Simulation summary

Compound & Case & Method & Remark & C_Q (e²qQ/h) of ⁷¹Ga [MHz] \\
\hline
amorphous InGaZnO4 (cooled at 3 K/ps) & Ga atom (bonded to 4 O at 1.81 to 1.88 Å), defect-free, quenched sample 2 & HSE06 on r2SCAN geometries & such values missed their lab check; a learned potential made the glass & 19.3 \\